{"compound": "CdZnSe₂", "space_group": "R3m", "system": "under biaxial strain of +1.5% in the (0001) plane", "method": "Stillinger-Weber (force field)", "E_strain [meV/atom]": 4.512, "mean in-plane stress σ_∥ (positive = tensile) [GPa]": 1.892}
{"compound": "Cd₂SSe", "space_group": "Pmn2₁", "system": "+1.2% [100]/[010] shear strain", "method": "LDA", "E_strain [meV/atom]": 0.186, "τ [GPa]": 0.194}
{"compound": "WS₂", "space_group": "P6₃/mmc", "system": "+3.6% biaxial strain in (0001), no Poisson relaxation", "method": "GFN1-xTB (tight binding)", "E_strain [meV/atom]": 31.42, "mean in-plane stress σ_∥ (positive = tensile) [GPa]": 7.649}
{"compound": "InGaO₃", "space_group": "R3̄", "system": "under biaxial strain of +3.6% in the (0001) plane", "method": "PBE", "remark": "doubtful", "E_strain [meV/atom]": 30.39}
{"compound": "Th₃Ge₂", "space_group": "P4/mbm", "system": "under biaxial strain of -2.25% in the (001) plane", "method": "PET-OMat-S (machine-learned potential)", "E_strain [meV/atom]": 12.95, "mean in-plane stress σ_∥ (positive = tensile) [GPa]": -3.448}
{"compound": "Pd₃Cu", "space_group": "Cmmm", "system": "under biaxial strain of +1.6% in the (001) plane", "method": "PBEsol", "remark": "doubtful", "E_strain [meV/atom]": 6.666}
{"compound": "Ge3Si3N8", "space_group": "R-3m", "system": "+2.4% uniaxial strain along [0001]", "method": "PBEsol", "E_strain [meV/atom]": 9.584, "uniaxial stress (+ tensile, − compressive) [GPa]": 14.18}
{"compound": "NbZrCN", "space_group": "P4/mmm", "system": "under uniaxial strain of -0.5% in the [100] direction", "method": "MACE-MPA-0 (machine-learned potential)", "E_strain [meV/atom]": 0.335, "uniaxial stress (+ tensile, − compressive) [GPa]": -1.828}
{"compound": "Al₂O₃", "space_group": "R3m", "system": "+1.5% biaxial strain in (0001), no Poisson relaxation", "method": "revTPSS", "E_strain [meV/atom]": 7.074, "mean in-plane stress σ_∥ (positive = tensile) [GPa]": 8.447}
{"compound": "Ta2CS", "space_group": "Amm2", "system": "+2.4% biaxial strain in the (001) plane", "method": "PBEsol", "E_strain [meV/atom]": 10.20, "mean in-plane stress σ_∥ (positive = tensile) [GPa]": 4.867}
{"compound": "SiO2", "space_group": "P6222", "system": "-1.5% uniaxial strain along [1-100]", "method": "non-SCC DFTB (tight binding)", "E_strain [meV/atom]": 1.113, "uniaxial stress (+ tensile, − compressive) [GPa]": -1.804}
{"compound": "AlBN₂", "space_group": "P3m1", "system": "under biaxial strain of -4.5% in the (0001) plane", "method": "PET-OMAD-S (machine-learned potential)", "E_strain [meV/atom]": 63.46, "mean in-plane stress σ_∥ (positive = tensile) [GPa]": -30.24}
{"compound": "Ta₂TiC₃", "space_group": "Immm", "system": "under biaxial strain of -1.5% in the (010) plane", "method": "SevenNet-0 (machine-learned potential)", "E_strain [meV/atom]": 9.989, "mean in-plane stress σ_∥ (positive = tensile) [GPa]": -10.20}
{"compound": "chalcopyrite AgInS₂", "space_group": "I4̄2d", "system": "+3% biaxial strain in (110), no Poisson relaxation", "method": "PET-OMat-S (machine-learned potential)", "E_strain [meV/atom]": 15.62, "mean in-plane stress σ_∥ (positive = tensile) [GPa]": 3.072}
{"compound": "Pb₃SnRu₂O₉", "space_group": "P4/mmm", "system": "under biaxial strain of -1% in the (100) plane", "method": "PET-OMat-S (machine-learned potential)", "E_strain [meV/atom]": 2.152, "mean in-plane stress σ_∥ (positive = tensile) [GPa]": -2.607}
{"compound": "YPtBi", "space_group": "F4̄3m", "system": "under uniaxial strain of -2% in the [111] direction", "method": "PBE", "E_strain [meV/atom]": 3.350, "uniaxial stress (+ tensile, − compressive) [GPa]": -2.168}